Compound & Space group & Case & Functional & Remark & Result \\
\hline
Mn2Ni3Sb4 & P42/m & - & DFT-r2SCAN & - & heat of formation -0.15 eV atom⁻¹ \\
Al3F11 & P21/c & (001) surface & DFT-r2SCAN & may be polar & surface energy 2.73 J m⁻² \\